According to PBEsol, hexagonal Ti₆AlSiC₄ (space group #187) has a density of states within about 0.4 eV of the Fermi level of 0.310 states/eV per atom.
At the PBEsol level, Zr2TaCo2Si3 (space group Cmc21) (+1.6% biaxial strain in the (001) plane, other dimensions held) shows a density of states within about 0.4 eV of the Fermi level of 0.660 states/eV per atom, an energy relative to the unstrained cell of 10.46 meV/atom and a mean in-plane stress, positive in tension of 6.870 GPa.
At the PBE level, trigonal ordered Ta₁.₅Nb₁.₅RuC₂ (space group #164) (+2% strain along [11̄00], no Poisson relaxation) shows a density of states within about 0.4 eV of the Fermi level of 0.554 states/eV per atom, an energy relative to the unstrained cell of 6.741 meV/atom and a uniaxial stress, positive in tension of 8.318 GPa.
According to LAK, monoclinic Mg₅AgAuZn₅ (space group #6) (under biaxial strain of -0.5% in the (010) plane) (remark: doubtful: the average over energy may be far from the value at the Fermi level itself, and can even change the other way) has a density of states within about 0.4 eV of the Fermi level of 0.291 states/eV per atom.
According to vdW-DF, TiTaO4 (space group Pmn21) (on the lattice of TiVO4) (remark: doubtful) has a density of states within about 0.4 eV of the Fermi level of 0.424 states/eV per atom and a spin polarisation near the Fermi level of 32.72 %.
According to rev-vdW-DF2, trigonal GaB₅N₄As₂ (space group #156) (at 2 gigapascals) (remark: doubtful) has a density of states within about 0.4 eV of the Fermi level of 0.106 states/eV per atom.
At the PBEsol level, orthorhombic ordered Ta₀.₅Nb₀.₅MoAl₆ (space group #47) (under biaxial strain of -1.5% in the (001) plane) shows a density of states within about 0.4 eV of the Fermi level of 0.406 states/eV per atom, an energy relative to the unstrained cell of 7.345 meV/atom and a mean in-plane stress, positive in tension of -5.258 GPa.
According to GFN1-xTB (tight binding), orthorhombic W₃VS₈ (space group #25) (+2.4% shear deformation between [001] and [100]) has a density of states within about 0.4 eV of the Fermi level of 0.383 states/eV per atom, an energy relative to the unstrained cell of 1.960 meV/atom and a shear stress of 1.577 GPa.